Computed values

According to r2SCAN+rVV10, one He atom in amorphous MgAl2O4 (at one cell's bottleneck, in a ring of 4 Al and 4 O atoms, centred 1.67 Å from the nearest atom of the undisturbed glass, closest contact He to Al 2.00 Å) (remark: a learned potential made the glass; bonds of the glass change) has a length of the hop over the barrier of 4.2 Å, a largest net move of an atom of the glass in the hop over the barrier of 0.2 Å, a barrier of that single hop from its shallower side (at coarser settings) of 0.91 eV and a barrier of that single hop from its deeper side (at coarser settings) of 0.95 eV.